Calculated properties

GaZn2AuSr (I4mm); vdW-DF3-opt1 (remark: doubtful: it includes the strain energy of another functional's geometry); formation energy: -0.46 eV atom⁻¹